Calculated properties

monoclinic Ge₂Bi₂SeSTe₃ (Cm) / SevenNet-0 (machine-learned potential) (remark: doubtful: the cell and its end members may not have kept one structure) / Ge₂Bi₂Se₂Te₃–Ge₂Bi₂S₂Te₃ mixing energy (Cm endmembers as reference) 1.431 meV/atom